Q: What does r2SCAN give for MnMo3N2 (space group Imm2)?
A: The compression modulus is 259 GPa.